InTaCl3 [R-3, No. 148] by G₀W₀@r2SCAN → G0W0 onset of fast impact ionisation for electrons 2.4 eV, onset energy of fast impact ionization for holes (G0W0) 2.4 eV, G_0W_0 lifetime τe at E − E_CBM = 15 eV 0.54 fs, calculated G₀W₀ QP energy gap taken as input to the ionization rates 1.26 eV
Bi2HfO4S [P4/mmm, No. 123] by G₀W₀@r2SCAN → G0W0 onset of fast impact ionisation for electrons 7.3 eV, calculated G₀W₀ QP energy gap taken as input to the ionization rates 1.77 eV, onset energy of fast impact ionization for holes (G0W0) 5.9 eV, G_0W_0 lifetime τe at E − E_CBM = 15 eV 0.82 fs
ZrI2 [P63/mmc] by G₀W₀@r2SCAN → G0W0 onset of fast impact ionisation for electrons 2.4 eV, onset energy of fast impact ionization for holes (G0W0) 4.5 eV, G_0W_0 lifetime τe at E − E_CBM = 15 eV 0.46 fs, calculated G₀W₀ QP energy gap taken as input to the ionization rates 0.95 eV [observed: ZrI2 (α (β-MoTe2 type), P21/m): band gap 0.1 eV (approximate, electrical)]
Ba3GeO4 [Pmn21, No. 31] by G₀W₀@r2SCAN → G0W0 onset of fast impact ionisation for electrons 8.7 eV, calculated G₀W₀ QP energy gap taken as input to the ionization rates 4.21 eV, onset energy of fast impact ionization for holes (G0W0) 6.9 eV, G_0W_0 lifetime τe at E − E_CBM = 15 eV 0.84 fs
K2MgTiSi2 [P-4m2] by G₀W₀@r2SCAN → G0W0 onset of fast impact ionisation for electrons 1.8 eV, calculated G₀W₀ QP energy gap taken as input to the ionization rates 0.83 eV, onset energy of fast impact ionization for holes (G0W0) 1.6 eV, G_0W_0 lifetime τe at E − E_CBM = 15 eV 0.31 fs
Rb2TiTe5 [I4/mcm] by G₀W₀@r2SCAN → G0W0 onset of fast impact ionisation for electrons 3.6 eV, onset energy of fast impact ionization for holes (G0W0) 2.6 eV, G_0W_0 lifetime τe at E − E_CBM = 15 eV 0.43 fs, calculated G₀W₀ QP energy gap taken as input to the ionization rates 1.35 eV
Hf(CN2)2 [Pn-3m, No. 224] by G₀W₀@r2SCAN → G0W0 onset of fast impact ionisation for electrons 9.4 eV, onset energy of fast impact ionization for holes (G0W0) 16.4 eV, G_0W_0 lifetime τe at E − E_CBM = 15 eV 1.75 fs, calculated G₀W₀ QP energy gap taken as input to the ionization rates 5.43 eV
InSiTe3 [P-31m, No. 162] by G₀W₀@r2SCAN → G0W0 onset of fast impact ionisation for electrons 4.4 eV, calculated G₀W₀ QP energy gap taken as input to the ionization rates 1.07 eV, onset energy of fast impact ionization for holes (G0W0) 2.5 eV, G_0W_0 lifetime τe at E − E_CBM = 15 eV 0.52 fs
Cs2MgTiSi2 [P-4m2, No. 115] by G₀W₀@r2SCAN → G0W0 onset of fast impact ionisation for electrons 2.2 eV, calculated G₀W₀ QP energy gap taken as input to the ionization rates 0.64 eV, onset energy of fast impact ionization for holes (G0W0) 1.7 eV, G_0W_0 lifetime τe at E − E_CBM = 15 eV 0.46 fs
K4Mg2ZrTiSi4 [P-42m, No. 111] by G₀W₀@r2SCAN → G0W0 onset of fast impact ionisation for electrons 2.3 eV, onset energy of fast impact ionization for holes (G0W0) 1.8 eV, G_0W_0 lifetime τe at E − E_CBM = 15 eV 0.32 fs, calculated G₀W₀ QP energy gap taken as input to the ionization rates 0.90 eV
Na2NbSe3 [C2/m, No. 12] by G₀W₀@r2SCAN → G0W0 onset of fast impact ionisation for electrons 3.1 eV, onset energy of fast impact ionization for holes (G0W0) 3.0 eV, G_0W_0 lifetime τe at E − E_CBM = 15 eV 0.54 fs, calculated G₀W₀ QP energy gap taken as input to the ionization rates 0.94 eV
MoS2 [P63/mmc, No. 194] by G₀W₀@r2SCAN → G0W0 onset of fast impact ionisation for electrons 3.8 eV, calculated G₀W₀ QP energy gap taken as input to the ionization rates 1.22 eV, onset energy of fast impact ionization for holes (G0W0) 4.7 eV, G_0W_0 lifetime τe at E − E_CBM = 15 eV 0.48 fs
GaHf2(CN2)N3 [P-6m2] by G₀W₀@r2SCAN → G0W0 onset of fast impact ionisation for electrons 5.9 eV, calculated G₀W₀ QP energy gap taken as input to the ionization rates 3.27 eV, onset energy of fast impact ionization for holes (G0W0) 6.2 eV, G_0W_0 lifetime τe at E − E_CBM = 15 eV 0.68 fs
SrGa2P2 [P63/mmc] by G₀W₀@r2SCAN → G0W0 onset of fast impact ionisation for electrons 4.6 eV, calculated G₀W₀ QP energy gap taken as input to the ionization rates 0.86 eV, onset energy of fast impact ionization for holes (G0W0) 5.5 eV, G_0W_0 lifetime τe at E − E_CBM = 15 eV 0.42 fs
SrY2H4O2 [I4/mmm] by G₀W₀@r2SCAN → G0W0 onset of fast impact ionisation for electrons 8.1 eV, calculated G₀W₀ QP energy gap taken as input to the ionization rates 2.60 eV, onset energy of fast impact ionization for holes (G0W0) 16.9 eV, G_0W_0 lifetime τe at E − E_CBM = 15 eV 0.81 fs
CdZnInOF5 [P21/c] by G₀W₀@r2SCAN → G0W0 onset of fast impact ionisation for electrons 13.9 eV, calculated G₀W₀ QP energy gap taken as input to the ionization rates 4.28 eV, onset energy of fast impact ionization for holes (G0W0) 12.2 eV, G_0W_0 lifetime τe at E − E_CBM = 15 eV 6.11 fs